| Formula | Space group | Case | Method | Remark | CBM effective mass [m_0] |
|---|---|---|---|---|---|
| CuH2AsO4 | Pna21 | - | GGA-PBE | doubtful: the gap is so narrow that the bands may be inverted | 0.53 |
| germanium selenide | - | isolated sheet | WC | doubtful | 0.12 |
| rhombohedral CdInAlO₄ | R3m, no. 160 | - | revPBE+D3(BJ) | - | 0.22 |
| demicheleite-(I) (bismuth sulfoiodide) | - | - | r2SCAN+rVV10 | - | 0.35 |
| rhombohedral InSbSe₃ | R3m, no. 160 | (0001) biaxial strain, ε = +1.5% | rVV10 | - | 0.33 |
| monoclinic lutetium orthovanadate | P2₁, no. 4 | - | GGA-PBE | doubtful | 2.21 |
| orthorhombic SnMoO₅ | Pmn2₁, no. 31 | - | SCAN | - | 1.12 |
| CdZnV2S7 | C2 | - | GGA-PBE | - | 1.34 |